{"formula": "CoIrPt4Al8", "sg": "C2/m", "xc": "HSE06", "density of states within about 0.4 eV of the Fermi energy [states/eV per atom]": 0.129}